We ran LAK on r2SCAN geometries on an In atom (neighbours O at 2.11, 2.11, 2.13, 2.14 and 2.14 Å; nearest metal Ga at 2.98 Å; 2.37 Å from the defect) at an O vacancy (charge +1; the missing O was bonded to 3 In and 1 Zn; nearest metals In at 2.1 Å, In at 2.3 Å, In at 2.4 Å, Zn at 2.4 Å and Zn at 3.0 Å) in amorphous InGaZnO4 (remark: a learned potential made the glass; it may ionize in a larger cell; this form is never the stable one in HSE06) and found that its net s spin on the atom (in its PAW sphere) is 0.008 electrons, its net p spin on the atom (in its PAW sphere) is 0.005 electrons and its net d spin on the atom (in its PAW sphere) is 0.005 electrons.

When an In atom (neighbours O at 2.12, 2.13, 2.15, 2.16 and 2.28 Å; nearest metal In at 3.08 Å; 2.23 Å from the defect) at an O vacancy (charge +1; the missing O was bonded to 2 In and 1 Ga; nearest metals In at 1.9 Å, Ga at 2.2 Å, In at 2.2 Å, Zn at 3.8 Å and In at 3.9 Å) in amorphous In-Ga-Zn oxide (In:Ga:Zn = 2:1:1) is calculated with LAK on r2SCAN geometries (remark: a learned potential made the glass; this form is never the stable one in HSE06), the net s spin on the atom (in its PAW sphere) is 0.002 electrons, the net p spin on the atom (in its PAW sphere) is 0.008 electrons and the net d spin on the atom (in its PAW sphere) is 0.008 electrons.

When a Zn atom (neighbours O at 1.96, 1.97, 1.99 and 2.06 Å; nearest metal Zn at 3.03 Å; 4.07 Å from the defect) at an O vacancy (charge +1; the missing O was bonded to 1 In, 1 Ga and 1 Zn; nearest metals In at 1.9 Å, Zn at 2.2 Å, Ga at 2.8 Å, Zn at 3.1 Å and Zn at 3.3 Å) in non-crystalline In–Ga–Zn oxide with [In]:[Ga]:[Zn] = 1:1:4 is calculated with HSE06 on r2SCAN geometries (remark: a learned potential made the glass; it may ionize in a larger cell; this form is never the stable one in HSE06), the net s spin on the atom (in its PAW sphere) is 0.005 electrons, the net p spin on the atom (in its PAW sphere) is 0.003 electrons and the net d spin on the atom (in its PAW sphere) is 0.000 electrons.

We ran r2SCAN meta-GGA on a Zn atom (neighbours O at 1.89, 1.96 and 2.19 Å; nearest metal Ga at 2.52 Å; 4.31 Å from the defect) with the most spin in its sphere at an O vacancy holding one H (charge 0; as H on metal; the missing O was bonded to 3 Ga; nearest metals Ga at 1.5 Å, Ga at 2.0 Å, Ga at 2.7 Å, Zn at 2.8 Å and Zn at 3.4 Å) in Ga-Zn-O in the amorphous phase (Ga:Zn at. ratio 2:1) (remark: a learned potential made the glass; this form is never the stable one in HSE06) and found that its net s spin on the atom (in its PAW sphere) is 0.115 electrons, its net p spin on the atom (in its PAW sphere) is 0.073 electrons and its net d spin on the atom (in its PAW sphere) is -0.004 electrons.

When an In atom (neighbours O at 2.06, 2.08, 2.10 and 2.16 Å; nearest metal Ga at 3.19 Å; 4.06 Å from the defect) at an O vacancy (charge +1; the missing O was bonded to 1 In, 1 Ga and 1 Zn; nearest metals Ga at 1.7 Å, Zn at 2.0 Å, In at 2.1 Å, In at 3.2 Å and Zn at 3.5 Å) in non-crystalline In–Ga–Zn oxide with [In]:[Ga]:[Zn] = 2:3:1 is calculated with r2SCAN meta-GGA (remark: a learned potential made the glass; this form is never the stable one in HSE06), the net s spin on the atom (in its PAW sphere) is 0.008 electrons, the net p spin on the atom (in its PAW sphere) is 0.003 electrons and the net d spin on the atom (in its PAW sphere) is 0.000 electrons.

When an O atom (neighbours Ga at 1.84 Å (which has 4 O), Zn at 1.90 Å (3 O), Zn at 1.93 Å (4 O); 2.9 Å from the defect) at an O vacancy (charge +1; the missing O was bonded to 1 Ga and 2 Zn; nearest metals Ga at 1.6 Å, Zn at 1.9 Å, Zn at 1.9 Å, Zn at 3.4 Å and Zn at 3.5 Å) in Ga-Zn-O in the amorphous phase (Ga:Zn at. ratio 1:1) is calculated with LAK on r2SCAN geometries (remark: a learned potential made the glass; this form is never the stable one in HSE06), the net s spin on the atom (in its PAW sphere) is 0.006 electrons and the net p spin on the atom (in its PAW sphere) is 0.034 electrons.

We ran LAK on r2SCAN geometries on an In atom (neighbours O at 2.11, 2.13, 2.14, 2.15 and 2.24 Å; nearest metal Zn at 3.23 Å; 5.23 Å from the defect) at an O vacancy (charge +1; the missing O was bonded to 2 Ga and 2 Zn; nearest metals Ga at 1.9 Å, Zn at 2.4 Å, Zn at 2.4 Å, Ga at 2.7 Å and Ga at 3.5 Å) in non-crystalline In–Ga–Zn oxide with [In]:[Ga]:[Zn] = 1:3:6 (remark: a learned potential made the glass; this form is never the stable one in HSE06) and found that its net s spin on the atom (in its PAW sphere) is 0.001 electrons, its net p spin on the atom (in its PAW sphere) is 0.000 electrons and its net d spin on the atom (in its PAW sphere) is 0.000 electrons.

We ran HSE06 on r2SCAN geometries on a Zn atom (neighbours O at 1.94, 1.96, 1.97 and 2.31 Å; H at 1.69 Å; nearest metal Zn at 3.10 Å; 1.69 Å from the defect) at interstitial H (charge 0; as H on metal; nearest metals Zn at 1.7 Å, Zn at 2.6 Å, Ga at 2.9 Å, Ga at 3.2 Å and Zn at 3.3 Å) in non-crystalline In–Ga–Zn oxide with [In]:[Ga]:[Zn] = 1:2:1 (remark: a learned potential made the glass; the structure isn't a minimum in HSE06; this form is never the stable one in HSE06) and found that its net s spin on the atom (in its PAW sphere) is 0.000 electrons, its net p spin on the atom (in its PAW sphere) is 0.027 electrons and its net d spin on the atom (in its PAW sphere) is 0.058 electrons.